Calculated properties

crystal  space group  case  method  remark  result  measured
InGa4AlP6  P1  neutral Ga-site vacancy (V_Ga) (site 3 of 4), 24-atom cell  HSE06  doubtful: the moment doesn't fit the electron count, so bands are partly filled on this k-mesh  calculated widest DOS gap near the Fermi level EF 1.064 eV; calculated occupied-unoccupied gap 0.000 eV; total magnetic moment per cell 1.999 μ_B; largest local spin magnetic moment μ_spin 0.246 μ_B  -
CoNiAl2  P4/mmm  (110) surface, 4.0 Å film  r²SCAN  -  surface energy σ 2.16 J m⁻²  -
In4Sn3Pb  I-42m  As incorporated on the Pb sublattice (As_Pb), 1 in 4  r²SCAN+rVV10  doubtful: it includes the strain energy of another functional's geometry  substitutional energy -0.29 eV  -
SnSiO4  Cmmm  N incorporated on the O sublattice (N_O) (4-fold site), 6.25% N  r²SCAN  -  calculated widest DOS gap near the Fermi level EF 2.109 eV; calculated occupied-unoccupied gap 2.109 eV  -
Rb3NaF4  Pm-3m  -  HSE06@PBE  -  calculated energy band gap 7.15 eV  -
K2PdO2  Immm  (010) surface, 10.5 Å film  PBEsol  -  E_vac − E_CBM 1.91 eV  -
PtPdGeSi  Pmn21  -  LDA  -  average DOS within approximately ±0.4 eV of the Fermi level 0.274 states/eV per atom  -
epsilon-titanium monoxide  -  Pb incorporated on the Ti sublattice (Pb_Ti) (6-fold site), 16.7% Pb  PBEsol  -  average DOS within approximately ±0.4 eV of the Fermi level 0.368 states/eV per atom  -
NaHS (sodium hydrogen sulfide)  -  (100) surface slab, about 11 Å thick (on the ordered crystal's own axes), with K for the outermost Na  PBEsol  -  E_vac − E_CBM 1.11 eV  -
Al2CS  R3m  (11-20) surface, 13.8 Å film  r²SCAN  -  E_vac − E_CBM 3.64 eV  -
Co3Fe  Pm-3m  -  PET-OMat-S (machine-learned potential)  -  E_f 0.01 eV/atom  -
InAlPAs  P3m1  (11-20) surface plane, 4.1 Å film  PBE  -  surface energy σ 0.46 J m⁻²  -
BaSr2TiMoO8  R3m  -  PBEsol  -  mass per unit volume 4.833 g cm⁻³; mean NN distance 1.942 Å; a-axis lattice constant 5.821 Å; lattice parameter c 20.53 Å; average distance from Ba to its 4 nearest neighbors 2.640 Å; average distance from Sr to its 4 nearest neighbors 2.541 Å  -
WMo2  I4/mmm  (110) surface plane, 4.4 Å film  r²SCAN  -  average DOS within approximately ±0.2 eV of the Fermi level 0.875 states/eV per atom  -
TaW2MoS8  P-6m2  As substituting for S (site 4 of 4), 1 in 24  PBE+D3(BJ)  -  average DOS within approximately ±0.4 eV of the Fermi level 0.207 states/eV per atom  -
AlB2-type manganese diboride  -  -  revTPSS  -  average DOS within approximately ±0.4 eV of the Fermi level 0.223 states/eV per atom; largest local spin magnetic moment μ_spin 2.413 μ_B  ordered moment 2.6 μB (for Mn, 77 K)
Ge3Sn2SiN8  Pm  -  PET-MAD-S 1.6 (machine-learned potential)  -  Voigt–Reuss–Hill shear modulus 61.14 GPa; isotropic Young's modulus in the Voigt–Reuss–Hill (VRH) scheme 159.7 GPa; maximum zone-centre vibrational frequency of the computational cell 917.5 cm^-1; formation energy referenced to the P-6 phases of Ge3Si3N8 and Ge3Sn3N8 55.21 meV per atom  -
Ga3AlN4  Pm  neutral O at an interstitial site (O_i), 32-atom cell, from the pure elements  r²SCAN  doubtful: it includes the strain energy of another functional's geometry  formation energy E_f 1.52 eV  -
NaFeAs (sodium iron arsenide)  P4/nmm  -  PBE  doubtful  a-axis lattice constant 3.926 Å; lattice parameter c 6.892 Å  a = 3.949, c = 7.04 Å (anti-PbFCl structure, Na-deficient)
Ge3Si3N8  P-6  neutral Si-site vacancy (V_Si), 42-atom cell  r²SCAN+D3(BJ)-ATM  -  calculated widest DOS gap near the Fermi level EF 2.522 eV; calculated occupied-unoccupied gap 0.000 eV  -
Mg3ZnO4  P-43m  -  PBE  -  calculated energy band gap 2.77 eV  -
Ga2AlAsSb2  P3m1  (11-20) surface plane, 8.5 Å film  HSE06  -  E_vac − E_CBM 3.77 eV  -
Ba4In2S5Te2  P4/mbm  neutral S-on-Te antisite defect (S_Te), 26-atom cell  LDA  -  calculated widest DOS gap near the Fermi level EF 2.000 eV; calculated occupied-unoccupied gap 2.000 eV  -
rutile (titanium dioxide)  -  (100) surface plane, 11.5 Å film  PBEsol  -  surface energy σ 0.84 J m⁻²  TiO2 (rutile, P42/mnm): mean surface energy 2.2 J/m² (calorimetry)